AuZr<sub>4</sub>C<sub>2</sub>As (#187) was studied in r²SCAN, where its R(450 nm) equals 44 %, its R(550 nm) equals 39 %, its R(633 nm) equals 27 % and its R(650 nm) equals 28 %.

Within r²SCAN, Al<sub>2</sub>ZnSr<sub>2</sub> (#71) is found to have a R(450 nm) of 58 %, a R(550 nm) of 62 %, a R(633 nm) of 61 % and a R(650 nm) of 61 %.